Simulation summary

Compound, Symmetry, Method, Remark, Highest zone-center phonon [cm-1]
monoclinic AsCoHfZr, P21/m, PET-OMat-S (machine-learned potential), without LO-TO splitting, 240
rhombohedral Br6Cs2HgSn, R-3, GGA-PBEsol, without LO-TO splitting, 131
orthorhombic F8Ni2SrZn, Cmmm, GGA-PBEsol, without LO-TO splitting, 500
TiTa6W5, Immm, GGA-PBEsol, without LO-TO splitting, 243
EuHg3, P63/mmc, r²SCAN, not the ground state; without LO-TO splitting, 103
triclinic CuLa8Sn2, P-1, GGA-PBEsol, without LO-TO splitting, 138
trigonal ordered Rb0.5K2.5P, P3m1, PET-OMAD-S (machine-learned potential), without LO-TO splitting, 164
W4Mo3, C2/m, EAM (force field), without LO-TO splitting, 266